First-principles data

[harmonic transition-state theory on r2SCAN+rVV10//rev-vdW-DF2] OOH(a) → O2(a) + H(a) on the Cu(111) facet (remark: the same calculation in rev-vdW-DF2 missed its lab check on barriers): log10 of the forward rate constant in s⁻¹ (200 °C) = 0.5, log10 of the forward rate constant in s⁻¹ (300 °C) = 2.7, log10 of the forward rate constant in s⁻¹ (400 °C) = 4.2, log10 of the backward rate constant in s⁻¹ (300 °C, per site at unit coverages) = 5.2
[harmonic transition-state theory on optB88-vdW//rev-vdW-DF2] the reaction CH3I* → CH3* + I* on Si-terminated C54-TiSi2(111) (remark: the same calculation in rev-vdW-DF2 missed its lab check on barriers): log10 of the forward rate constant in s⁻¹ (200 °C) = 5.0, log10 of the forward rate constant in s⁻¹ (300 °C) = 6.4, log10 of the forward rate constant in s⁻¹ (400 °C) = 7.3, log10 of the backward rate constant in s⁻¹ (300 °C, per site at unit coverages) = -2.9, log10 of the reaction probability per collision from the gas (300 °C) = -4.1
[harmonic transition-state theory on r2SCAN+rVV10//rev-vdW-DF2] AlH(CH3)2Cl* → AlH(CH3)Cl* + CH3* on the Al-terminated γ-TiAl (110) surface (remark: the same calculation in rev-vdW-DF2 missed its lab check on barriers; a bond is so stretched that an adsorbate may be little more than its pieces; a lower path, on which other bonds change too, may exist; the slab's lower magnetic state isn't used; further bonds break past the saddle): log10 of the forward rate constant in s⁻¹ (200 °C) = 8.4, log10 of the forward rate constant in s⁻¹ (300 °C) = 9.2, log10 of the forward rate constant in s⁻¹ (400 °C) = 9.7
[harmonic transition-state theory on optB88-vdW//rev-vdW-DF2] reaction Mo(N(CH3)2)3N* → Mo(N(CH3)2)3* + N* on Mo/N-terminated β-Mo2N(001) (remark: the same calculation in rev-vdW-DF2 missed its lab check on barriers; no saddle, as the path falls straight to the products): log10 of the forward rate constant in s⁻¹ (200 °C) = 3.7, log10 of the forward rate constant in s⁻¹ (300 °C) = 5.3, log10 of the forward rate constant in s⁻¹ (400 °C) = 6.4, log10 of the backward rate constant in s⁻¹ (300 °C, per site at unit coverages) = 4.4
[harmonic transition-state theory on r2SCAN+rVV10//rev-vdW-DF2] the reaction Ir(EtCp)(cod)* + O* → Ir(cyclo[C(CHCH3)CHCHCHCH])(cod)* + OH* on Ir(111), cod: 1,5-cyclooctadiene (remark: the same calculation in rev-vdW-DF2 missed its lab check on barriers): log10 of the forward rate constant in s⁻¹ (200 °C, per site at unit coverages) = 0.5, log10 of the forward rate constant in s⁻¹ (300 °C, per site at unit coverages) = 2.8, log10 of the forward rate constant in s⁻¹ (400 °C, per site at unit coverages) = 4.5, log10 of the backward rate constant in s⁻¹ (300 °C, per site at unit coverages) = -22.7
[harmonic transition-state theory on rev-vdW-DF2] NHN(a) → NH(a) + N(a) on the Mo(111) facet (remark: this method missed its lab check on barriers): log10 of the forward rate constant in s⁻¹ (200 °C) = 12.4, log10 of the forward rate constant in s⁻¹ (300 °C) = 12.6, log10 of the forward rate constant in s⁻¹ (400 °C) = 12.7, log10 of the backward rate constant in s⁻¹ (300 °C, per site at unit coverages) = -4.9
[harmonic transition-state theory on RPBE//rev-vdW-DF2] the reaction Ni(Cp)* → Ni(cyclo[CCHCHCHCH])* + H* on Al/Ni-terminated NiAl(110) precovered with 3.2 I per nm², 0.94 nm² cell (remark: the barrier may be too high, as the path starts above the reactants' lowest state): log10 of the forward rate constant in s⁻¹ (200 °C) = -9.2, log10 of the forward rate constant in s⁻¹ (300 °C) = -5.3, log10 of the forward rate constant in s⁻¹ (400 °C) = -2.6, log10 of the backward rate constant in s⁻¹ (300 °C, per site at unit coverages) = 7.3
[harmonic transition-state theory on rev-vdW-DF2] surface dissociation step CH2NH* + * → CH2N* + H* on Al/Co-terminated CoAl(110) (remark: this method missed its lab check on barriers): log10 of the forward rate constant in s⁻¹ (200 °C) = 7.7, log10 of the forward rate constant in s⁻¹ (300 °C) = 8.7, log10 of the forward rate constant in s⁻¹ (400 °C) = 9.5, log10 of the backward rate constant in s⁻¹ (300 °C, per site at unit coverages) = 2.2, log10 of the reaction probability per collision from the gas (300 °C) = 0.0
[harmonic transition-state theory on optB88-vdW//rev-vdW-DF2] CH2C(C)OH(a) → CHC(C)OH(a) + H(a) on the Rh(211) facet (remark: the same calculation in rev-vdW-DF2 missed its lab check on barriers): log10 of the forward rate constant in s⁻¹ (200 °C) = 10.2, log10 of the forward rate constant in s⁻¹ (300 °C) = 10.7, log10 of the forward rate constant in s⁻¹ (400 °C) = 11.1, log10 of the backward rate constant in s⁻¹ (300 °C, per site at unit coverages) = 6.7
[harmonic transition-state theory on r2SCAN+rVV10//rev-vdW-DF2] the reaction CH3CH(CH2)NCHCNC(CH2)CH2* → CH3CH(CH2)NCHCNCCH2* + CH2* on Ni-terminated δ-Ni2Si(100) (axes b < a < c) (remark: the same calculation in rev-vdW-DF2 missed its lab check on barriers): log10 of the forward rate constant in s⁻¹ (200 °C) = 0.0, log10 of the forward rate constant in s⁻¹ (300 °C) = 2.2, log10 of the forward rate constant in s⁻¹ (400 °C) = 3.7, log10 of the backward rate constant in s⁻¹ (300 °C, per site at unit coverages) = 9.5
[harmonic transition-state theory on optB88-vdW//rev-vdW-DF2] Ru(CH2C(CH)CH2)(C6H6)* → Ru(C6H6)* + CH2C(CH)CH2* on Ru(0001) (remark: the same calculation in rev-vdW-DF2 missed its lab check on barriers): log10 of the forward rate constant in s⁻¹ (200 °C) = 9.6, log10 of the forward rate constant in s⁻¹ (300 °C) = 10.2, log10 of the forward rate constant in s⁻¹ (400 °C) = 10.6, log10 of the backward rate constant in s⁻¹ (300 °C, per site at unit coverages) = 9.7
[harmonic transition-state theory on optB88-vdW//rev-vdW-DF2] reaction WCp2* → W(cyclo[CCHCHCHCH])(Cp)* + H* on W(110) (remark: the same calculation in rev-vdW-DF2 missed its lab check on barriers): log10 of the forward rate constant in s⁻¹ (200 °C) = 9.8, log10 of the forward rate constant in s⁻¹ (300 °C) = 10.4, log10 of the forward rate constant in s⁻¹ (400 °C) = 10.8, log10 of the backward rate constant in s⁻¹ (300 °C, per site at unit coverages) = 2.7